Computed values

| Crystal | System | Functional | Atomic charge of Li from Bader analysis [e] | Outward displacement Δz of the lithium atom [Å] | Shortest bond length between the Li atom and the surface [Å] | no. of Li-surface bonds left |
|---|---|---|---|---|---|---|
| (100) LiF | top Li atom (originally bonded to 5 F) carrying 1 H (the surface has 1 F fewer), 1.18 nm² cell | r²SCAN+rVV10 | 0.91 | 0.01 | 1.96 | 4 |